Simulation summary

Crystal	Space group	Functional	Remark	top zone-centre optical mode [cm-1]
trigonal ordered AlP0.75As0.25	P3m1, trigonal	r2SCAN	without LO-TO splitting	462